Simulation summary

Crystal & Symmetry & Method & Result \\
\hline
Sc$_3$NiRu$_2$Ga$_3$ & P$\bar{6}$2m & DFT-r2SCAN & imaginary part of the interband dielectric function at 0.5 eV 84; imaginary part of the interband dielectric function at 0.75 eV 72; imaginary part of the interband dielectric function at 1 eV 47; imaginary part of the interband dielectric function at 1.25 eV 27; imaginary part of the interband dielectric function at 1.5 eV 19; imaginary part of the interband dielectric function at 2 eV 18 \\
NiCu & R$\bar{3}$m & DFT-r2SCAN & net magnetic moment μ 0.00 μB/atom \\
SnGeSe$_2$ & P2$_1$/m & r2SCAN+rVV10 & Sn-5s N(E$_F$) per eV per Sn atom 0.00; Sn-5p N(E$_F$) per eV per Sn atom 0.002; Ge-4s N(E$_F$) per eV per Ge atom 0.00; Ge-4p N(E$_F$) per eV per Ge atom 0.003; Se-4p N(E$_F$) per eV per Se atom 0.001 \\
CaPd$_3$Rh$_4$O$_{12}$ & Im$\bar{3}$ & DFT-r2SCAN & μ_0M_s 0.12 T; spin polarisation at the Fermi level -62 % \\
BiTi2TaO8 & C2/m & DFT-r2SCAN & calculated band-gap energy 2.52 eV \\
Ca$_2$AgAu$_2$Zn & Ibam & DFT-r2SCAN & real part of the dielectric constant at a wavelength of 633 nm -11; imaginary permittivity ε″ at 633 nm 17 \\
CaLa2In & P4/mmm & DFT-r2SCAN & Ca-3d N(E$_F$) per eV per Ca atom 0.33; La-5d N(E$_F$) per eV per La atom 1.22; La-4f N(E$_F$) per eV per La atom 0.079; In-5s N(E$_F$) per eV per In atom 0.006; In-5p N(E$_F$) per eV per In atom 0.32 \\
Cs$_2$NbSBr$_5$ & I4mm & r2SCAN+rVV10 & magnitude of e²qQ/h at the Nb site 79.9 MHz; frequency of the uppermost Nb NQR line 13.3 MHz; main component V$_{zz}$ of the EFG tensor at S -7.18 ×10²¹ V/m²; η$_Q$(S) 0.00; magnitude of e²qQ/h at the S site 12.0 MHz; frequency of the uppermost S NQR line 6.02 MHz \\
CaY$_2$HfO$_6$ & R3 & DFT-r2SCAN & elastic stiffness C15 7.2 GPa \\
Nb4InB2As & P-6m2 & DFT-r2SCAN & K$_0$ 167 GPa \\
Zr$_3$FeZn$_2$ & Cmmm & DFT-r2SCAN & ω$_p$ 2.49 eV; root-mean-square Fermi velocity 2.84 ×10⁵ m/s; ρλ 24.3 ×10⁻¹⁶ Ω m²; minimum plasma frequency 2.11 eV; maximum plasma frequency 2.72 eV; resistivity–mean free path product along the best axis 20.2 ×10⁻¹⁶ Ω m² \\
Ti$_3$VPd$_{12}$ & P4/mmm & DFT-r2SCAN & ρλ product along the least favorable axis 54.3 ×10⁻¹⁶ Ω m²; spin polarization of the current 5 % \\